{"compound": "TiSi", "space_group": "Fm-3m", "method": "GGA-PBEsol", "atomic volume [Å^3/atom]": 16.0}
{"compound": "Ta3NbFe2C", "space_group": "Fd-3m", "method": "GGA-PBE", "formation energy [eV atom⁻¹]": -0.31}